At the r2SCAN level, Mg6CoTe2 (space group P-62m) shows a minimum Mg–Co interatomic distance of 2.61 angstrom and a minimum Mg–Te interatomic distance of 3.02 angstrom.
According to r²SCAN+rVV10 shifted to the HSE06 gap, Ag2PtCl6 (space group R-3) has a direct absorption onset at α = 1 μm⁻¹ of 2.88 eV, a computed energy difference ΔE (absorption onset minus band gap) of 0.10 eV, a direct absorption onset at α = 10 μm⁻¹ of 3.05 eV, a direct optical absorption coefficient α at λ = 589 nm of 0.00 per μm and an ideal PCE at 0.5 μm absorber thickness (direct transitions only) of 5.8 %.
At the r2SCAN level, Sr2Zn4Ga3Ge (space group P-4m2) shows an unscreened plasma frequency of 5.44 eV, an rms electron group velocity at EF of 8.27 ×10⁵ m/s, a ρλ of 14.3 ×10⁻¹⁶ Ω m², a plasma frequency along the direction where it is lowest of 4.06 eV, a max. plasma freq. of 6.01 eV and a product of resistivity and electron mean free path along the most favourable axis of 11.7 ×10⁻¹⁶ Ω m².
At the r²SCAN+rVV10 level, RbScPo2 (space group R-3m) shows an electron effective mass in the ab plane of 0.58 mₑ and an electron mass parallel to the c-axis of 1.3 mₑ.